| Crystal | Space group | Case | Functional | Remark | Result |
|---|---|---|---|---|---|
| NbRhZr$_{2}$ | P4/mmm, No. 123 | Ir substitutional on Rh (Ir$_\text{Rh}$), 1 in 8 | r²SCAN | - | density of states within about 0.4 eV of the Fermi energy 0.941 states/eV per atom |
| ZrAuGe2 | C2/m | Hg substituting for Au, 1 in 8 | HSE06 | - | density of states within about 0.4 eV of the Fermi energy 0.353 states/eV per atom |
| Sc3Au3ZnSn2 | Amm2 | - | vdW-DF3-opt2 | doubtful: it includes the strain energy of another functional's geometry | mixing energy relative to ScAuSn and ScAuZn in the P-62m structure -39.80 meV/atom |
| LaCu2P2 | I4/mmm | (101) surface, 11.0 Å film | HSE06 | - | work function Φ 4.94 eV |
| Ag$_{3}$Au$_{2}$Mg$_{4}$ | P-3m1, No. 164 | Hg substitutional on Ag (Hg$_\text{Ag}$) (14-fold site), 1 in 12 | MS0 | doubtful: it includes the strain energy of another functional's geometry | energy of substitution -0.11 eV |
| Al$_{3}$CuRu$_{2}$ | P4/mmm, No. 123 | - | PBEsol | - | formation enthalpy -0.57 eV atom⁻¹ |
| A15 V3As | Pm-3n | W substituting for V, 1 in 24 | r²SCAN | - | lattice parameter a 4.714 angstrom; average distance from the dopant site to its 14 nearest neighbors 2.756 angstrom; volume change per atom 0.688 % |
| (100)-oriented Nb$_{2}$Ru$_{5}$Ta surface | Pbam, No. 55 | 10.8 Å film | HSE06 | doubtful: it includes the strain energy of another functional's geometry | surface energy 3.15 J m-2 |
| PtTe | P42/mmc | (101) surface, 10.2 Å film | HISS | - | ionization potential (IP) 5.56 eV |
| Hf2CSn | R3m | - | r²SCAN | - | computed energy band gap 0.00 eV |
| Ca$_{2}$MgS$_{3}$ | P-3m1, No. 164 | Li substitutional on Mg (Li$_\text{Mg}$), 1 in 4 | r2SCAN+D3(BJ) | - | computed largest energy gap near the Fermi level 2.997 eV; computed energy separation between the highest filled and lowest empty states 0.000 eV |
| TaSn2PtSe8 | Pm | neutral Se vacancy (site 2 of 8), 36-atom cell | HISS | doubtful: the average over energy may be far from the value at the Fermi level itself, and can even change the other way | density of states within about 0.4 eV of the Fermi energy 0.131 states/eV per atom |